| crystal | symmetry | case | method | remark | result |
|---|---|---|---|---|---|
| monoclinic HfO₂ | P2₁/c, monoclinic | Pd(Hf), spin-polarized, total moment 1 μB at charge state -3 and 0 μB at charge state -4 | r²SCAN | it has rearranged away from the named sites; a lower electronic state was found; the host also self-traps holes; such energies were too low in their lab check | vertical optical emission energy, defect to valence band, charge -4 before capture 2.08 eV |
| diamond cubic Si | - | Se(Si)–Se(Si), spin-polarized, total moment 1 μB at charge state +1 and 0 μB at charge state 0 | HSE06 | depends on the cell's size; such energies were too low in their lab check | vertical emission energy for radiative capture of an electron by the defect in charge state +1 0.12 eV; vertical defect-to-conduction-band transition energy, initial charge 0 0.15 eV; vertical optical emission energy, defect to valence band, charge 0 before capture 0.99 eV; vertical absorption energy for exciting a valence band electron to the defect at charge +1 1.02 eV |
| 4H-SiC | P6₃mc, hexagonal | Cᵢ, spin-polarized, total moment 1 μB at charge state -1 and 0 μB at charge state -2 | DD-r2SCAN | such values missed their lab check | vertical emission energy for radiative capture of an electron by the defect in charge state -1 0.13 eV; vertical defect-to-conduction-band transition energy, initial charge -2 1.07 eV; vertical optical emission energy, defect to valence band, charge -2 before capture 2.43 eV; vertical absorption energy for exciting a valence band electron to the defect at charge -1 3.37 eV |
| beta-Si₃N₄ | - | Sb(Si), spin-polarized, total moment 0 μB at charge state -1 and 1 μB at charge state -2 | DD-r2SCAN | it has rearranged away from the named sites; such values missed their lab check | vertical emission energy for radiative capture of an electron by the defect in charge state -1 0.26 eV; vertical defect-to-conduction-band transition energy, initial charge -2 2.44 eV; vertical optical emission energy, defect to valence band, charge -2 before capture 4.51 eV; vertical absorption energy for exciting a valence band electron to the defect at charge -1 6.69 eV |